Computed values

With optB88-vdW, we obtain for Cs2HgF5 (P4/mmm) a N(E) within ~0.4 eV of E_F of 0.446 states/eV per atom.

With PBEsol, we obtain for a substitutional Pd impurity at the Pt site (12-fold site) in CrPt5As (P4/mmm) (1 in every 20 substituted) a N(E) within ~0.4 eV of E_F of 0.757 states/eV per atom, a spin polarization near the Fermi level of 68.46 %, a total magnetic moment per cell of 12.73 Bohr magnetons and a largest local spin magnetic moment μ_spin of 2.946 Bohr magnetons.